DFT results

* pristine (-111) facet of m-HfO2, surface Hf atom (bonded to 6 O, and to N of the adsorbate; 0.8 Å below the adsorbate-free surface's top heavy atom; one of 2 alike) beside intact adsorbed Hf(NEtMe)4, θ = 0.76 nm⁻²: r2SCAN on r2SCAN+rVV10 geometries Bader charge of Hf (ground state) 2.62 e, Bader charge of Hf (with the core hole, counting its charge) 2.74 e, range of the initial-state Hf 4f7/2 shifts over the like atoms (highest less lowest) 0.18 eV